DFT results

rock-salt magnesium selenide (Fm-3m, no. 225) (+3% uniaxial strain parallel to [110]) was studied in PBEsol, where its CBM effective mass equals 0.29 mₑ.
rock-salt CaS (Fm-3m) (+0.75% biaxial strain in the (001) plane) was studied in GLLB-SC (remark: doubtful), where its CBM effective mass equals 0.44 mₑ.
Within PBEsol, strontium selenide (SrSe) (Fm-3m, no. 225) (fixed BaSe cell) is found to have a CBM effective mass of 0.20 mₑ.
delafossite copper scandium oxide (R-3m, no. 166) was studied in LDA, where its CBM effective mass equals 0.62 mₑ.
Within PBE, 3C-silicon carbide (F-43m, no. 216) (+2% uniaxial strain parallel to [001]) is found to have a CBM effective mass of 0.30 mₑ. Experiment gives unstrained SiC (zincblende, F-43m) an electron mass of 0.31 m_e.
TaNb3Ru4Sb4 (P-43m) was studied in PBEsol, where its CBM effective mass equals 0.28 mₑ.
cubic boron arsenide (F-43m, no. 216) (under biaxial strain of -1.2% in the (111) plane) was studied in PBE+D2, where its CBM effective mass equals 0.30 mₑ.
Within LDA, ordered Cs0.5Rb0.5H (P4/mmm, no. 123) is found to have a CBM effective mass of 0.44 mₑ.
Within rev-vdW-DF2, ordered Ga0.5Al0.5N (R3m, no. 160) is found to have a CBM effective mass of 0.22 mₑ.
Within PBEsol, antifluorite Li2Se (Fm-3m) (+1.5% biaxial strain in the (001) plane) is found to have a CBM effective mass of 0.38 mₑ.
half-Heusler ScNiSb (F-43m) (at 2.5 GPa) was studied in r2SCAN, where its CBM effective mass equals 0.79 mₑ.
Within LDA, zinc-blende BP (F-43m) (at 6 GPa) is found to have a CBM effective mass of 0.31 mₑ. Measurements on BP (zincblende, F-43m) at ambient pressure find an electron mass of 0.67 m_e (300 K).